DFT results

When the (100) surface of YNiP2 [I-4m2] (9.4 Å film) is calculated with LDA, the computed band-gap energy is 0.00 eV.
When a (010)-oriented ZnCd3Se3Te surface [Cm, monoclinic] (4.3 Å thick film) is calculated with HISS, the E_vac − E_CBM is 3.22 eV.
We ran SG4 on the (100) facet of TaNb2C3 (tantalum niobium carbide) [P4/nmm, tetragonal] (6.3 Å thick film) (remark: doubtful: it includes the strain energy of another functional's geometry) and found that its E_surf is 3.54 J m-2.
When the (001) surface of Ca2W2N5 [C2/m] (22.8 Å film) is calculated with r2SCAN+D3(BJ), the electron work function is 2.80 eV.
We ran r²SCAN on Pb at the Zr position in Sc2ZrN3 (scandium zirconium nitride) [P-3m1, trigonal] (substitution level 1/4) and found that its DOS near EF (about ±0.4 eV) is 0.180 states/eV per atom.
We ran HSE on the (11-20) facet of PdGaO2 (palladium gallium oxide) [R-3m, rhombohedral] (5.9 Å thick film) and found that its E_vac − E_CBM is 4.62 eV.
When a sheet of AlB3N2P2 [Cm] (1 layer) is calculated with evGW0@r2SCAN, the computed minimum vertical band gap is 4.408 eV.
When the (100) facet of Sc3SnO (scandium tin oxide) [P4/mbm, tetragonal] (12.3 Å thick film) is calculated with BEEF-vdW (remark: doubtful: it includes the strain energy of another functional's geometry), the E_surf is 1.25 J m-2.
We ran PBEsol+D3 on Br at the O position (5-fold site) in high-temperature hexagonal Al2BaO4 (12.5% Br substitution) and found that its total spin moment ms of the cell is 1 μ_B and its largest local magnetic moment (spin contribution) is 0.444 μ_B.
We ran r²SCAN on the (110) surface of CoPd2Al3 [P4/mmm] (8.2 Å film) (remark: doubtful: it includes the strain energy of another functional's geometry) and found that its E_surf is 1.61 J m-2.
When Al substituting for Au in Nb3AuN [R-3m] (1 in 7) is calculated with r²SCAN, the substitution energy E_sub is 0.02 eV.
When the (110) facet of Ca3Pd4Bi2 intermetallic [C2/m, monoclinic] (8.4 Å thick film) is calculated with r²SCAN, the DOS near EF (about ±0.2 eV) is 0.442 states/eV per atom.
We ran GGA-PBEsol on Mn at the Ti position in h-Al2Ti (substitution level 1/12) and found that its DOS near EF (about ±0.4 eV) is 0.502 states/eV per atom, its degree of spin polarisation around EF is 2.23 %, its total spin moment ms of the cell is 2.634 μ_B and its largest local magnetic moment (spin contribution) is 2.623 μ_B.
When the (001) facet of IrPdSi2 (iridium palladium silicide) [P21/m, monoclinic] (12.1 Å thick film) is calculated with HSE, the DOS near EF (about ±0.2 eV) is 0.244 states/eV per atom.
We ran PET-OMat-S (machine-learned potential) on a neutral Si vacancy (next to 2 Si and 2 Sn) in SnSi2Ge3 [Pmm2] (24-atom cell, from the pure elements) and found that its energy of formation is 1.90 eV.
When the (100) facet of Ti2Ni intermetallic [I4/mmm, tetragonal] (13.4 Å thick film) is calculated with LDA (remark: doubtful: it includes the strain energy of another functional's geometry), the E_surf is 2.68 J m-2.
We ran PET-MAD-S 1.6 (machine-learned potential) on LiMgRh2Zn2 intermetallic [P1, triclinic] and found that its transverse acoustic velocity vT in polycrystalline form is 2.478 km s⁻¹ and its elastic Debye temperature θD is 344.0 K.
When Sr2PtH6 (strontium platinum hydride) [Cmce, orthorhombic] is calculated with N12-SX, the computed minimum vertical band gap is 2.264 eV.
We ran r²SCAN on FrAgSnF6 [P312] and found that its V/N is 22.5 Å³/atom.
We ran GGA-PBEsol on Sn at the Ti position in TiS (titanium sulfide) [P-6m2, hexagonal] (substitution level 1/18) and found that its DOS near EF (about ±0.4 eV) is 0.361 states/eV per atom.
When the (100) facet of FrLiMgTe2 (francium lithium magnesium telluride) [I-4m2, tetragonal] (6.9 Å thick film) is calculated with r2SCAN+D3(BJ)-ATM (remark: doubtful: the cells may differ in a second way, such as a distortion that only some of them made, so their differences needn't come from the stated change), the E_vac − E_CBM is 2.73 eV.
We ran GGA-PBEsol on the (11-20) facet of W2RuNi2Si4 (tungsten ruthenium nickel silicide) [P3m1, trigonal] (5.9 Å thick film) and found that its DOS near EF (about ±0.2 eV) is 0.764 states/eV per atom.
We ran TM on Ti3VC2Sb2 [P3m1] (remark: doubtful: it includes the strain energy of another functional's geometry) and found that its ΔHf is -0.72 eV per atom.
We ran r²SCAN on Rh5Al [Cmmm] and found that its DOS near EF (about ±0.4 eV) is 1.077 states/eV per atom.